DFT results

HSE06 gives monoclinic Cu₂Ga₂Te₃Se in No. 5 a computed minimum direct band gap of 1.32 eV. PBEsol predicts that the (11-26) surface of Y3Rh4Hg in R-3m has a surface energy of 1.60 J/m^2. HSE06 predicts that LuScO3 in P63cm has a computed Eg of 4.72 eV. r²SCAN gives GaSiTe in R-3m an electronic dielectric permittivity εel (r2SCAN meta-GGA) of 9.37. r²SCAN gives the (110) surface of orthorhombic KAg₃Al₂ intermetallic in No. 63 a surface energy of 0.68 J/m^2. anisotropic Eliashberg theory in r²SCAN gives monoclinic Zr₅O₂N in No. 15 a Tc (anisotropic Eliashberg, r2SCAN) of 1.4 K. HSE06 predicts that orthorhombic protactinium vanadium oxide (PaVO₅) in No. 28 (temperature: 300, grain: 50) has a lattice thermal conductivity along the c axis at 300 K (BTE, HSE06) of 9.29 W/(m K) and a fraction of bulk lattice thermal conductivity retained at a grain size of 50 nm at 300 K (HSE06) of 64.1 %. HSE06 gives tetragonal cadmium beryllium sulfide (Cd₃BeS₄) in No. 121 a computed minimum direct band gap of 2.75 eV. r²SCAN predicts that the (102) surface of tetragonal TcCo₂In₄ intermetallic in No. 123 has an E_vac − EF of 4.21 eV. TASK predicts that Ca₃Ga₂Ge₃O₁₂ garnet has a computed difference between the minimum direct gap and the fundamental gap with the TASK functional of 0.00 eV. r²SCAN, with independent particles predicts that Hf3TiN4 in R-3m has a k (film, λ = 365 nm) of 0.85 and a film refractive index at 365 nm of 0.95. r²SCAN gives tetragonal silver magnesium gallium telluride (AgMgGaTe₃) in No. 122 a formation energy of -0.56 eV atom⁻¹.